Calculated properties

| Crystal | Method | Remark | Result |
|---|---|---|---|
| Fd-3m ZnFe2O4(100) on Fm-3m GeTe(100) | r2SCAN+rVV10 with HSE06 band edges | - | valence band offset Ev(ZnFe2O4) − Ev(GeTe) -2.07 eV; conduction band offset Ec(ZnFe2O4) − Ec(GeTe) 0.53 eV |
| Fm-3m CaF2(110) on P-31m SrSb2O6(11-20) | r2SCAN+rVV10 | - | interface separation energy 0.90 J/m^2; d_min (film–substrate) 2.00 Å; potential step due to the interface dipole -1.90 eV |
| Ge/GaAs0.8125P0.1875 on Ge(110) | HSE06 + spin-orbit coupling | this method failed a lab check: barrier for electrons | conduction band offset Ec(GaAs0.8125P0.1875) − Ec(Ge) 0.077 eV |
| CoSi2(111) grown on HfSiO4(101) | r2SCAN+rVV10 | - | d_min (film–substrate) 1.80 Å; potential step due to the interface dipole 1.36 eV |
| TiIr on a ZnO(000-1) substrate | DFT (r2SCAN) | - | interfacial energy per unit area (γ_int) -3.70 J/m^2 |
| a-HfO2/crystalline TiN interface, interfacial oxygen 4.5 nm⁻² | r2SCAN with HSE06 band edges | a learned potential made the glass; doubtful | Schottky barrier Φp 2.985 eV |
| RuSb on a 3C-SiC(001) substrate | DFT (r2SCAN) | - | interfacial energy per unit area (γ_int) 1.53 J/m^2 |
| BaCu2Se2(001) grown on FeP2(010) | r2SCAN+rVV10 | - | interface separation energy 1.46 J/m^2; d_min (film–substrate) 2.20 Å; potential step due to the interface dipole -0.34 eV |